formula; space group; system; method; remark; result; lab value
ordered Hg₀.₂Zn₀.₈S₀.₆Se₀.₄; Imm2, orthorhombic; (100) in-plane biaxial strain of +2.4%; HSE06 hybrid DFT; -; "a-axis length 3.904 Å; b 4.068 Å; length of lattice vector c 28.99 Å; density 5.167 g/cm3; ⟨d_NN⟩ 2.432 Å; min. Zn–1NN distance 2.375 Å"; -
ordered Ta₃Te₁.₅S₀.₅; Amm2, orthorhombic; -; r²SCAN+D3(BJ); -; "a-axis length 4.824 Å; b 4.832 Å; length of lattice vector c 18.38 Å; density 11.63 g/cm3; ⟨d_NN⟩ 2.745 Å; min. Ta–1NN distance 2.559 Å"; -
K2TiBr4I2; C2/m; at 6 GPa; HSE06 hybrid DFT; -; "a-axis length 12.56 Å; b 6.898 Å; length of lattice vector c 6.970 Å; density 4.648 g/cm3; ⟨d_NN⟩ 2.681 Å; min. I–1NN distance 2.693 Å"; -
Pt₅PdS₁₂; C2/m, monoclinic; uniaxially strained by -0.8% along [100]; r²SCAN+D3(BJ); -; "a-axis length 6.071 Å; b 10.63 Å; length of lattice vector c 10.81 Å; density 7.104 g/cm3; ⟨d_NN⟩ 2.380 Å; min. Pd–1NN distance 2.383 Å"; -
ordered W₀.₅Mo₀.₅Ge₀.₅Si₁.₅; P4mm, tetragonal; (001) in-plane biaxial strain of +1.5%; r2SCAN meta-GGA; -; "a-axis length 3.284 Å; length of lattice vector c 7.874 Å; density 8.538 g/cm3; ⟨d_NN⟩ 2.581 Å; min. Ge–1NN distance 2.603 Å; first-shell Ge bond distance (max.) 2.718 Å"; -
cupric pyrophosphate; P2₁/c, monoclinic; -; r2SCAN meta-GGA; -; "a-axis length 4.557 Å; b 9.940 Å; length of lattice vector c 5.381 Å; density 4.210 g/cm3; ⟨d_NN⟩ 1.596 Å; cell angle beta (conventional cell) 103.0 degrees"; Cu2P2O7 (C2/c): density 4.15 g/cm³
LaIrCoO6; P312; at 2 GPa; DFT (PBEsol); -; "a-axis length 5.032 Å; length of lattice vector c 5.078 Å; density 7.249 g/cm3; ⟨d_NN⟩ 1.930 Å; min. Ir–1NN distance 1.940 Å; first-shell Ir bond distance (max.) 1.940 Å"; -
Mo₄CrMn₃; P4/mmm, tetragonal; (001) in-plane biaxial strain of +1%; r2SCAN meta-GGA; doubtful; "a-axis length 3.064 Å; length of lattice vector c 12.12 Å; density 8.770 g/cm3; ⟨d_NN⟩ 2.634 Å; min. Cr–1NN distance 2.612 Å; first-shell Cr bond distance (max.) 2.612 Å"; -
PtNi₄; I4/m, tetragonal; (001) in-plane biaxial strain of +1.6%; DFT (PBEsol); -; "a-axis length 5.734 Å; length of lattice vector c 3.504 Å; density 12.39 g/cm3; ⟨d_NN⟩ 2.499 Å; min. Ni–1NN distance 2.488 Å; first-shell Ni bond distance (max.) 2.607 Å"; -
Mn3Al5; Cmmm; -; DFT (PBEsol); -; "a-axis length 7.520 Å; b 7.574 Å; length of lattice vector c 3.760 Å; density 4.648 g/cm3; ⟨d_NN⟩ 2.589 Å"; -
LuAlB₂O₆; R3̄, rhombohedral; (0001) in-plane biaxial strain of +0.8%; HSE06 hybrid DFT; -; "a-axis length 4.714 Å; length of lattice vector c 15.01 Å; density 5.512 g/cm3; ⟨d_NN⟩ 1.522 Å; min. B–1NN distance 1.378 Å; first-shell B bond distance (max.) 1.378 Å"; -
zirconium germanate; P4/nbm, tetragonal; (001) in-plane biaxial strain of -1%; HSE06 hybrid DFT; -; "a-axis length 5.067 Å; length of lattice vector c 4.719 Å; density 6.244 g/cm3; ⟨d_NN⟩ 1.846 Å; min. Zr–1NN distance 2.192 Å; first-shell Zr bond distance (max.) 2.192 Å"; -
HfPdAg; I4mm; -0.5% uniaxial strain along [110]; r2SCAN meta-GGA; -; "a-axis length 3.458 Å; length of lattice vector c 8.758 Å; density 12.46 g/cm3; ⟨d_NN⟩ 2.800 Å; min. Pd–1NN distance 2.779 Å; first-shell Pd bond distance (max.) 3.047 Å"; -
Ti₂VTe₄; P1̄, triclinic; (001) in-plane biaxial strain of +2.4%; DFT (PBEsol); -; "a-axis length 3.789 Å; b 6.966 Å; length of lattice vector c 7.263 Å; density 6.717 g/cm3; ⟨d_NN⟩ 2.716 Å; min. Ti–1NN distance 2.698 Å"; -
ordered SnSSe₀.₂₅Te₀.₇₅; P3m1, trigonal; -; r²SCAN+D3(BJ); -; "a-axis length 3.838 Å; length of lattice vector c 25.26 Å; density 5.489 g/cm3; ⟨d_NN⟩ 2.709 Å; min. Sn–1NN distance 2.617 Å; first-shell Sn bond distance (max.) 2.893 Å"; -
BaCaMnO₄; Fmm2, orthorhombic; -; r2SCAN meta-GGA; -; "a-axis length 5.392 Å; b 5.393 Å; length of lattice vector c 12.74 Å; density 5.312 g/cm3; ⟨d_NN⟩ 2.081 Å"; -
Fe2CoPt2Ni3; Pmmm; -1.5% uniaxial strain along [100]; DFT (PBEsol); -; "a-axis length 3.548 Å; b 3.683 Å; length of lattice vector c 7.275 Å; density 12.87 g/cm3; ⟨d_NN⟩ 2.538 Å; min. Pt–1NN distance 2.539 Å"; -
Sc₂Pd₂Pb; P4/mbm, tetragonal; (110) in-plane biaxial strain of -3%; r2SCAN meta-GGA; -; "a-axis length 7.667 Å; length of lattice vector c 3.221 Å; density 8.962 g/cm3; ⟨d_NN⟩ 2.783 Å; min. Pb–1NN distance 2.966 Å; first-shell Pb bond distance (max.) 3.339 Å"; -
Ni₁₂AlP₃; P4/mmm, tetragonal; under 6 GPa; r2SCAN meta-GGA; -; "a-axis length 3.443 Å; length of lattice vector c 13.77 Å; density 8.383 g/cm3; ⟨d_NN⟩ 2.388 Å; min. P–1NN distance 2.348 Å; first-shell P bond distance (max.) 2.483 Å"; -
Mn5Fe; Cm; +1.6% biaxial strain in the (100) plane; r2SCAN meta-GGA; -; "a-axis length 8.876 Å; b 2.489 Å; length of lattice vector c 5.905 Å; density 8.719 g/cm3; ε_zz (z normal to the (100) plane) -1.373 %"; -
Mg₃Cd₂HgTe₆; Cm, monoclinic; uniaxially strained by +3% along [100]; HSE06 hybrid DFT; -; "a-axis length 17.54 Å; b 4.577 Å; length of lattice vector c 10.82 Å; density 5.018 g/cm3; ⟨d_NN⟩ 2.814 Å; min. Te–1NN distance 2.794 Å"; -
RbCoO₆I; P312, trigonal; -; r2SCAN meta-GGA; -; "a-axis length 4.973 Å; length of lattice vector c 6.442 Å; density 4.421 g/cm3; ⟨d_NN⟩ 1.983 Å"; -
Al₄N₂PSb; R3m, rhombohedral; -; r²SCAN+rVV10; -; "a-axis length 3.211 Å; length of lattice vector c 43.87 Å; density 3.672 g/cm3; ⟨d_NN⟩ 2.103 Å"; -
GeCl2Br2; C2/c; at 1.5 GPa; HSE06+D3; -; "a-axis length 11.59 Å; b 5.362 Å; length of lattice vector c 10.58 Å; density 3.426 g/cm3; ⟨d_NN⟩ 2.174 Å; min. Cl–1NN distance 2.117 Å"; -